HoSI [Pmmn] by HSE06+D3(BJ) -> mean atomic volume 31.9 Å^3/atom
Co$_3$PdZr$_2$Si$_4$ [C222] by DFT (PBEsol) -> mean atomic volume 13.7 Å^3/atom
ordered Hg$_{0.2}$Zn$_{0.8}$S$_{0.2}$Te$_{0.8}$ [F222] by r2SCAN meta-GGA -> mean atomic volume 27.8 Å^3/atom
La$_2$PtSn$_2$ [C2/m] by DFT (PBEsol) -> mean atomic volume 26.5 Å^3/atom
ordered BeGeP$_{0.5}$Sb$_{0.5}$As [C2] by PBE0 -> mean atomic volume 20.3 Å^3/atom
ordered ScTiSi$_{0.75}$Ge$_{0.25}$ [I4mm] by r2SCAN meta-GGA -> mean atomic volume 18.3 Å^3/atom
LaGa$_2$Ge$_2$ [P$\bar{3}$m1] by DFT (PBEsol) -> mean atomic volume 22.2 Å^3/atom
Sr$_4$CaZn [P4/mmm] by HSE06 hybrid DFT -> mean atomic volume 45.6 Å^3/atom